Simulation summary

Calculations on a 2D slab of rhombohedral BiSbSe2Te (R-3m) (3-layer slab) with PBE+D3(BJ) yield an ionisation energy of 5.19 eV.
Calculations on trigonal ZnSiN2(11-20) surface (P3m1) (4.6 Å thick layer) with PBE yield an ionisation energy of 5.57 eV.
With PBEsol, we obtain for orthorhombic FeAsCl(010) surface (Pmn2_1) (11.4 Å thick layer) (remark: doubtful) an ionisation energy of 4.87 eV.
Calculations on the (001) surface of open-framework Si (Si24) (Cmcm) (12.7 Å film, hydrogen-capped) with r2SCAN yield an ionisation energy of 4.52 eV.
With PBE, we obtain for monoclinic InGaPAs(010) surface (Pm) (18.3 Å thick layer) an ionisation energy of 4.93 eV.
Calculations on orthorhombic MgTiN2(001) surface (Pnma) (7.1 Å thick layer) with PBE yield an ionisation energy of 4.37 eV.
Calculations on monoclinic Ga2O3(100) surface (6.0 Å thick layer) with PBE yield an ionisation energy of 7.05 eV.
Calculations on a (0001) thin film of GeO2 (approx. thickness 10 Å, S instead of the outermost O) with PBEsol yield an ionisation energy of 5.46 eV.
Calculations on the (010) surface of MgZnO2 (Cm) (8.2 Å film) with PBEsol yield an ionisation energy of 5.72 eV.
With LDA, we obtain for rhombohedral YAlO3(11-20) surface (R-3c) (10.5 Å thick layer) an ionisation energy of 6.91 eV.
With LDA, we obtain for rhombohedral NaBiS2(11-20) surface (R-3m) (4.0 Å thick layer) an ionisation energy of 4.86 eV.
With PBE, we obtain for rhombohedral GaAlO3(0001) surface (R-3) (17.9 Å thick layer) an ionisation energy of 6.56 eV.